| formula | symmetry | system | functional | remark | result |
|---|---|---|---|---|---|
| β-Si3N4(0001) with 6.0 Si-H and 6.0 NH per nm² | - | surface Si atom (bonded to H and 2 N, and to O of the adsorbate; 0.1 Å below the adsorbate-free surface's top heavy atom) beside reacted O3 (split into OH (with H from the slab, on Si), O (on Si) and O (on N)), coverage 0.67 per nm² | r²SCAN on r²SCAN+rVV10 geometries | other products may be lower | ground-state QTAIM charge of Si 3.00 e; Bader charge on core-ionised Si, counting the hole's positive charge 2.82 e |
| clean Si$_{0.5}$Ge$_{0.5}$(100)-p(2×2) with buckled dimers | - | surface Si atom (bonded to Si and 2 Ge, and to Ru of the adsorbate; 0.4 Å below the adsorbate-free surface's top heavy atom) beside intact adsorbed Ru(EtCp)2, adsorbed at a surface density of 0.82 × 10¹⁴ per cm² | r²SCAN on r²SCAN+rVV10 geometries | one random arrangement of the alloy; partly dissociated, with a bond stretched by over 18% | ground-state QTAIM charge of Si 0.26 e; Bader charge on core-ionised Si, counting the hole's positive charge -0.63 e |
| clean GaAs(110) surface | - | Si atom (in Cl2HSi; bonded to H and 2 Cl, and to As of the surface) of reacted SiHCl3 (split into Cl2HSi (on As) and Cl (on Ga)), adsorbed at a surface density of 0.74 × 10¹⁴ per cm² | r²SCAN on r²SCAN+rVV10 geometries | other products may be lower | ground-state QTAIM charge of Si 2.41 e; Bader charge on core-ionised Si, counting the hole's positive charge 1.49 e; ΔN$_{Bader}$ of the adsorbate (core-hole state minus ground state, overestimates charge transfer) 0.89 |
| ZrSiO4 | I41/amd | F on O's site next to a vacancy of O, charge +1 | DFT-r2SCAN | - | Bader charge of one Si atom 0.9 Å from the defect center 1.85 e; Bader charge of one O atom 2.1 Å from the defect center -1.50 e; Bader charge of one O atom 2.2 Å from the defect center -1.48 e; mean Bader charge on 2 O atoms at 2.8 Å from the defect centre -1.48 e; Bader charge of one O atom 2.9 Å from the defect center -1.49 e; mean Bader charge on 2 Zr atoms at 3.1 Å from the defect centre 2.68 e |